First-principles data

We ran PBEsol on the (112̄0) PbCdSe₂ surface in R3̄m (4.2 Å film) and found that its conduction band minimum below the vacuum level is 3.5 eV.
We ran PBE+D3 on the (1 1 0) zincblende AlN surface (15.5 Å film) and found that its conduction band minimum below the vacuum level is 2.8 eV. In the lab, AlN (wurtzite, P63mc) shows an electron affinity of 1.9 eV (298 K).
We ran HSE06@PBE on a free-standing 2D crystal of CdCl₂ in R3̄m (4 layers) and found that its conduction band minimum below the vacuum level is 4.0 eV.
When the (1 0 0) ordered Ga₀.₅Al₀.₅P surface in Pmn2₁ (3.8 Å film) is calculated with rSCAN, the conduction band minimum below the vacuum level is 3.8 eV.
We ran LDA on the (0001) Te-I surface (6.0 Å film) and found that its conduction band minimum below the vacuum level is 5.0 eV. In experiments on Te (P3121), the electron affinity is 4.6 eV.
We ran r2SCAN on the (1 1 0) rocksalt LiCl surface in Fm3̄m (3.6 Å film) and found that its conduction band minimum below the vacuum level is 1.3 eV.
We ran rev-vdW-DF2 on a free-standing 2D crystal of GaSe in C2/m (2 layers) and found that its conduction band minimum below the vacuum level is 4.1 eV. When GaSe (phase not stated) is measured, the electron affinity is 3.35 eV.
We ran PBE on the (110) surface of MgGeP2 in I-42d (8.2 Å film) and found that its conduction band minimum below the vacuum level is 4.4 eV.